First-principles data

With HSE06, we obtain for GaBPSb (space group Cm, monoclinic) a DOS near EF (about ±0.4 eV) of 0.031 states/eV per atom.
With SG4, we obtain for Ag substituting for In in Ta3In (space group Pm-3n) (1 in 8) a DOS near EF (about ±0.4 eV) of 1.207 states/eV per atom.
With r2SCAN, we obtain for Cd4La3GdPd8 (space group R-3m, rhombohedral) a DOS near EF (about ±0.4 eV) of 0.450 states/eV per atom, a spin polarization near the Fermi level of 0.48 % and a maximum atom-resolved spin moment of 6.843 Bohr magnetons.
With HSE06, we obtain for a neutral missing U atom in UV2 (space group Fd-3m, cubic) (cell size N_atoms = 24) a DOS near EF (about ±0.4 eV) of 1.157 states/eV per atom.
With rev-vdW-DF2, we obtain for a neutral Mo vacancy (site 2 of 3) in TaMo3SSe7 (space group P3m1) (36-atom cell) a DOS near EF (about ±0.4 eV) of 0.468 states/eV per atom.
With r2SCAN, we obtain for Ni replacing Zn (4-fold site) in CaZn3Al (space group I4mm, tetragonal) (1 out of 15) a DOS near EF (about ±0.4 eV) of 0.419 states/eV per atom.
With PBEsol, we obtain for Hf3NbMn8 (space group R3m) a DOS near EF (about ±0.4 eV) of 1.257 states/eV per atom, a spin polarization near the Fermi level of 20.22 % and a maximum atom-resolved spin moment of 0.851 Bohr magnetons.
Calculations on Ge replacing Ni in L12 Ni3Fe (space group Pm-3m, cubic) (1 out of 24) with r2SCAN yield a DOS near EF (about ±0.4 eV) of 0.671 states/eV per atom, a spin polarization near the Fermi level of -57.54 % and a maximum atom-resolved spin moment of 3.228 Bohr magnetons.
Calculations on neutral interstitial Sc in Sc5As4Se (space group I4/m, tetragonal) (cell size N_atoms = 30) with HSE06 yield a DOS near EF (about ±0.4 eV) of 0.354 states/eV per atom.
With r2SCAN, we obtain for Nb2S (space group C2/m) a DOS near EF (about ±0.4 eV) of 0.548 states/eV per atom.
Calculations on Al substituting for Zn (next to 8 Ca) in Ca6AuZn5 (space group C2/m) (1 in 15) with vdW-DF-cx yield a DOS near EF (about ±0.4 eV) of 0.596 states/eV per atom.
Calculations on Cu replacing Mn (site 2 of 3) in TaMn5Al4 (space group P4/mmm, tetragonal) (1 out of 20) with r2SCAN (remark: doubtful: the cells may be in different spin or electronic states, so their differences needn't come from the stated change) yield a DOS near EF (about ±0.4 eV) of 0.520 states/eV per atom, a spin polarization near the Fermi level of -30.10 % and a total magnetic moment per cell of 45.66 Bohr magnetons.
Calculations on Sb replacing Cu in Cu2SiTe4 (space group P-42m, tetragonal) (1 out of 8) with PBEsol yield a DOS near EF (about ±0.4 eV) of 0.523 states/eV per atom.
Calculations on γ-trititanium pentoxide with PBEsol yield a DOS near EF (about ±0.4 eV) of 0.697 states/eV per atom.
With PBEsol, we obtain for As replacing Ni in nickel monoboride (space group Cmcm, orthorhombic) (1 out of 12) a DOS near EF (about ±0.4 eV) of 0.418 states/eV per atom.
Calculations on a neutral C-on-N antisite (site 3 of 3) in Zr8C3N4 (space group C2/m) (30-atom cell) with r2SCAN yield a DOS near EF (about ±0.4 eV) of 0.230 states/eV per atom.
Calculations on ordered Ta2W0.5Mo2.5 (space group P4/mmm, tetragonal) with r2SCAN yield a DOS near EF (about ±0.4 eV) of 0.595 states/eV per atom.
With r2SCAN+SOC, we obtain for Mg2Ta2Ir3 (space group R-3m) a DOS near EF (about ±0.4 eV) of 0.339 states/eV per atom.
Calculations on N substituting for Se (next to 1 Ta and 2 W) in Ta2NbWSe8 (space group Pmm2) (1 in 16) with r2SCAN yield a DOS near EF (about ±0.4 eV) of 0.498 states/eV per atom.
With PBEsol, we obtain for La replacing Ti in Ti3Sn (space group Pm-3m, cubic) (1 out of 24) a DOS near EF (about ±0.4 eV) of 1.407 states/eV per atom.
Calculations on Pd replacing Ir in ZrIr2Zn (space group Fm-3m, cubic) (1 out of 16) with HSE06 yield a DOS near EF (about ±0.4 eV) of 0.184 states/eV per atom.
With MS2, we obtain for ScZrNi4Al2 (space group P-6m2, hexagonal) a DOS near EF (about ±0.4 eV) of 0.643 states/eV per atom.
Calculations on Zn replacing Sn in TiCoSn (space group Pnma, orthorhombic) (1 out of 8) with HISS (remark: doubtful: the average over energy may be far from the value at the Fermi level itself, and can even change the other way) yield a DOS near EF (about ±0.4 eV) of 0.354 states/eV per atom.
Calculations on a neutral Ni-on-Si antisite (9-fold site) in MoNi2Si3 (space group Pmc21, orthorhombic) (cell size N_atoms = 24) with HSE06 yield a DOS near EF (about ±0.4 eV) of 0.304 states/eV per atom.
Calculations on a neutral C vacancy (next to 6 Hf) in Hf3ZrC2Sn2 (space group P3m1) (32-atom cell) with optPBE-vdW yield a DOS near EF (about ±0.4 eV) of 0.444 states/eV per atom.
With HISS, we obtain for P replacing Si (site 10 of 11) in ordered Sn1.5Si5.5C (space group P3m1, trigonal) (dopant: P, 9.09%) a DOS near EF (about ±0.4 eV) of 0.134 states/eV per atom.
Calculations on a neutral Ni-on-Ga antisite (site 3 of 3) in Ca2Ni3CuGa4 (space group P-4m2) (30-atom cell) with r2SCAN yield a DOS near EF (about ±0.4 eV) of 0.526 states/eV per atom.
With PBEsol, we obtain for Ca3NTe (space group Pm-3m, cubic) a DOS near EF (about ±0.4 eV) of 0.467 states/eV per atom.
With optB88-vdW, we obtain for a neutral Ba-on-Sr antisite in Ba2SrAg2 (space group P4/mbm, tetragonal) (cell size N_atoms = 30) a DOS near EF (about ±0.4 eV) of 0.793 states/eV per atom.
Calculations on a neutral Ga-on-P antisite in Ga4N2PSb (space group Pmm2) (32-atom cell) with PBEsol yield a DOS near EF (about ±0.4 eV) of 0.171 states/eV per atom.
With r2SCAN, we obtain for a neutral Mo-on-Al antisite (14-fold site) in V2Mo2Al3 (space group R-3m, rhombohedral) (cell size N_atoms = 28) a DOS near EF (about ±0.4 eV) of 0.632 states/eV per atom.
Calculations on Ga3Al3N5Sb (space group P3m1, trigonal) with N12-SX yield a DOS near EF (about ±0.4 eV) of 0.066 states/eV per atom.